Calculations on monoclinic Hf₃Sn₅B₄N₄ (space group Cm, no. 8) with AM05 (remark: doubtful: it includes the strain energy of another functional's geometry) yield an energy relative to the composition-weighted average of Hf₂BN and Sn₂BN in their Cmcm forms of 66.73 meV/atom.